First-principles data

* monoclinic Br4 Mo1 O2 Zn1 [C2]: r2SCAN+D4 formation enthalpy -1.28 eV per atom
* cubic Co2 In1 Mn1 [Fm-3m]: r2SCAN formation enthalpy 0.03 eV per atom
* monoclinic Ca1 Na1 O4 V1 [P21], nonmagnetic calculation: r2SCAN formation enthalpy -2.76 eV per atom
* tetragonal Au2 P2 Si1 [I-42d]: r2SCAN formation enthalpy -0.07 eV per atom